Computed values

Formula	Symmetry	Case	Theory	Remark	Result
Hf3NbAl2	P-3m1, trigonal	(11-20)-oriented surface, thickness t = 9.5 Å	PBEsol	-	D(E) averaged from about 0.2 eV below to about 0.2 eV above EF 0.838 states/eV per atom
La4SnPTe2	P2/m, monoclinic	neutral Sn on the La site (next to 1 P, 2 Sn and 3 Te), 32-atom supercell, elemental reference states	HSE06	doubtful: it includes the strain energy of another functional's geometry	formation energy 2.97 eV
SrInSn4	Immm, orthorhombic	(010)-oriented surface, thickness t = 14.0 Å	MS-PBEl	doubtful: it includes the strain energy of another functional's geometry	specific surface energy 0.61 J/m²
TiFeSi	P-62m, hexagonal	-	r2SCAN	-	D(E) averaged from about 0.4 eV below to about 0.4 eV above EF 0.664 states/eV per atom; spin polarization around the Fermi energy -2.85 %; largest local spin magnetic moment μ_spin 1.579 Bohr magnetons